Computed values

1. W/C/W sandwich with bcc (110) leads and an C coverage of 7 atoms/nm², bottom-up layer sequence, 0° between close-packed rows: LAK + Landauer transport (remark: the same calculation in r2SCAN missed its lab check on sharp joins of pure metals; an idealized interface) specific resistance (resistance × area) 1.11 fΩ m², mean electron reflection probability 43.6 %, Landauer conductance per unit area 0.3926 ×10¹⁵ S/m²
2. Sc substituting for Al at the asymmetric 35.4° grain boundary (1 -4 1)/(-11 -4 5) (Σ27) in L12 Al3Sc, most favorable arrangement found at an antisite density of 3.76 nm⁻²: r2SCAN + Landauer transport (remark: this method missed its lab check on pure metals' clean boundaries) specific resistance (resistance × area) 2.08 fΩ m², average reflection probability R for electrons incident from the (1 -4 1) grain 54.8 %, average reflection probability R for electrons incident from the (-11 -4 5) grain 53.8 %, Landauer conductance per unit area 0.2610 ×10¹⁵ S/m²